DFT results

Calculations on an In atom (bonded to 5 O; 1.89 Å from the defect) at an O vacancy (charge +2; the missing O was bonded to 1 In, 2 Ga and 1 Zn; nearest metals In at 1.9 Å, Ga at 2.2 Å, Zn at 2.2 Å, Ga at 2.3 Å and Zn at 2.9 Å) in amorphous In-Ga-Zn oxide (In:Ga:Zn = 2:1:1) with LAK on r2SCAN geometries (remark: such values missed their lab check, which had only other elements; a learned potential made the glass) yield a ¹¹⁵In nuclear quadrupole coupling constant (C_Q) of 249 MHz.

Calculations on an O atom (bonded to 1 O at 1.46 Å and 3 Hf at 2.11 to 2.28 Å; 3.6 Å from the defect's centre; 3.8 Å into the amorphous HfO2 from the interface) at an O vacancy with added 2 F (charge +2; 1.5 Å into the amorphous HfO2 from the interface) in a stack of amorphous HfO2 on an amorphous InGa3Zn2O8 substrate with HSE06 ΔSCF (remark: atoms' shifts narrowly missed their lab check; one small model of the interface; includes a wider rearrangement of the stack) yield an O 1s chemical shift relative to the same atom in the absence of the defect of 3.34 eV.

With DD-r2SCAN + one-dimensional multiphonon theory with HSE06 coupling, we obtain for K on Al's site in wurtzite AlN (space group P63mc) (net spin 1 μB at charge -1 and 0 μB at charge -2) (remark: from an extrapolated curve; other routes probably dominate; such values missed their lab check badly, and real capture can be far faster) a hole-capture cross section of the -2 charge state at 300 K, direct multiphonon process of 2.6e-21 cm².

With HSE06 on r2SCAN geometries, we obtain for an O atom (bonded to 2 Ga and 2 Zn; 3.40 Å from the defect) at an O vacancy with one H 2.3 Å away (charge -1; as H on metal; the missing O was bonded to 2 Ga and 1 Zn; the metals nearest to the vacant site are Zn at 1.2 Å, Ga at 1.7 Å, Ga at 2.5 Å, Ga at 3.0 Å and Ga at 3.1 Å) in a-GaZnO (Ga:Zn = 2:1) (remark: such values missed their lab check; a learned potential made the glass; metals trap two of the electrons) a ¹⁷O quadrupole coupling C_Q (eQV_zz/h) of -3.04 MHz.

With r2SCAN+rVV10, we obtain for N-doped antipolar Pbca Hf0.5Zr0.5O2 (3.12% of anion sites) with charge-compensating vacancies on 1.56% of the O sites (epitaxially strained to the (001) plane of the polar phase at -2% biaxial strain, in its own lowest-energy orientation, single Hf16Zr16O61N2 SQS) a volume/cation of 33.36 Å³ and an average in-plane stress (positive = tensile, negative = compressive) of -0.5 GPa.

With HSE, we obtain for the indium-vacancy pair (InBe–VBe) in wurtzite BeO (in the energetically most favorable arrangement on its migration route) (remark: a rival form or path lies close; not checked against measurements) a charge-state -1 relaxation volume, Fermi level pinned to the valence band edge of 15.8 Å³ and a ΔV_rel (q = -1, EF = EC) of 7.8 Å³.

With harmonic transition-state theory on r2SCAN+rVV10//rev-vdW-DF2, we obtain for the dissociation of adsorbed AlI3 into adsorbed AlI2 and I on PF3-precovered Al/Ni-terminated NiAl(110) (3.2 PF3/nm²) (0.94 nm² of surface per periodic cell) (remark: the same calculation in rev-vdW-DF2 missed its lab check on clean surfaces' barriers; the saddle has no imaginary mode on a rigid slab; the layer rearranges into a higher form than its reference, and a lower one may exist; any barrier to entering the layer is left out; an earlier saddle may be higher; may be too fast, as any rise to the separated fragments isn't counted) a log10 of the probability of reaction per impinging gas molecule at 300 °C, provided the layer does not block it of 0.0.

With GGA-PBEsol, we obtain for a single Ti adatom on Pd(100) (remark: the adatom is metastable, as it's lower once it enters or rearranges the surface) an adatom–Pd bond length (shortest) at the most stable site of 2.31 Å, a height above the topmost atom of the clean surface at the most stable adsorption site of 1.08 Å, a Bader charge at the lowest-energy site of 1.28 e and an unsigned Hirshfeld spin moment of the adatom in its ground-state adsorption site of 0.00 μ_B.